DFT results

- SiO$_2$(101) (α-cristobalite, single SiOH: 4.9 nm⁻²), O atom (in C2F3O2; bonded to C; accepting an H bond from O) of the adsorbed product of the step OH* + CF3COOH → O2CCF3* + H2O, coverage 0.61 per nm²: r2SCAN+rVV10 (remark: the product may have lower forms) d_O-C 1.20 angstrom, H-to-acceptor distance in the hydrogen bond received from oxygen 2.14 angstrom, vertical distance above the highest heavy atom of the adsorbate-free surface 1.1 angstrom
- hydroxylated (-111) face of monoclinic-phase HfO$_2$ bearing 2.3 terminal and 2.3 bridging OH groups per square nanometer, O atom (in C12H27HfO3; bonded to C and Hf, and to Hf of the surface; one of 2 alike) of the adsorbed product of the step O-H* + Hf(OtBu)4 → O-Hf(OtBu)3* + tBuOH, coverage 0.76 per nm²: r2SCAN+rVV10 (remark: the product may have lower forms) d_O-C 1.46 angstrom, d_O-Hf 2.08 angstrom, distance from adsorbate O to the bonded surface Hf atom 2.38 angstrom, vertical distance above the highest heavy atom of the adsorbate-free surface 0.6 angstrom